First-principles data

formula; space group; system; functional; remark; result
Cu2ZnSnS4; I-4; Pd substituting for Cu (site 1 of 2), under +2% of biaxial strain in the (001) plane, 1 in 8; PBEsol; doubtful; "total spin moment per cell 0.380 μ_B; maximum site-projected spin moment 0.161 μ_B"
Al₃As₂Sb; Imm2; neutral Sb vacancy (V(Sb)), 30-atom cell, from the pure elements; PBEsol; -; defect formation energy 3.04 eV
VPt2Se6; C2/m; sheet, 1 layer; PBE+D3(BJ); -; magnetization M 0.12 μ_B/atom
cubic boron arsenide; F-43m; (110) face, 15.2 Å film; HSE03; -; electron affinity 4.59 eV